Calculated properties

Compound & Symmetry & System & Theory & Remark & Result \\
\hline
Rb$_{2}$MgCl$_{2}$Br$_{2}$ & I4/mmm, #139 & (0 0 1) face, d$_{slab}$ = 8.4 Å & optPBE-vdW & - & electron affinity 2.1 eV \\
InHBr & C2/m, #12 & (0 0 1) face, d$_{slab}$ = 4.5 Å & MVS & - & theoretical band gap 3.5 eV \\
SrGaTaO5 & C2/c & - & DFT-r2SCAN & - & hole conductivity effective mass (directional harmonic mean) 2.589 mₑ \\
RhPt$_{2}$Sn$_{4}$ & R-3m, #166 & (10-11) face, d$_{slab}$ = 10.9 Å & DFT-r2SCAN & - & workfunction 4.4 eV \\
Ga$_{6}$PAs$_{5}$ & C2, #5 & - & DFT-r2SCAN & - & theoretical largest eigenvalue gap in the neighborhood of the Fermi level 1.177 eV; theoretical electronic gap between occupied and empty levels 1.177 eV \\
GaAl5N6 & Amm2 & neutral N vacancy (site 2 of 6), 48-atom cell & DFT-PBEsol & - & cell spin magnetic moment 1 μB; maximum local spin moment 0.047 μB \\
WMoIrAg & - & (001)-cut slab, ≈10-Å-thick layer with the outermost Mo substituted by Nb, indices in the ordered crystal's lattice basis & DFT-HSE06 & - & workfunction 3.5 eV \\
CoFCl & P21/m & sheet, 2 layers & DFT-HSE06 & - & electron affinity 3.7 eV \\
Ga5As2Sb3 & Cm & neutral Ga vacancy (site 3 of 5), 30-atom cell, from the pure elements & DFT-r2SCAN & doubtful & formation energy 2.9 eV \\
V$_{3}$Cr & Immm, #71 & (0 1 0) face, d$_{slab}$ = 4.1 Å & vdW-DF-cx & - & theoretical band gap 0.0 eV \\
InAl$_{4}$P$_{3}$Sb$_{2}$ & R3m, #160 & (11-20) face, d$_{slab}$ = 4.1 Å & DFT-HSE06 & - & ionisation energy 6.0 eV \\
LaGa3 & C2/m & Zn substituting for Ga (site 3 of 3), 1 in 24 & DFT-HSE06 & - & density of states within about 0.4 eV of the Fermi energy 0.195 states/eV per atom \\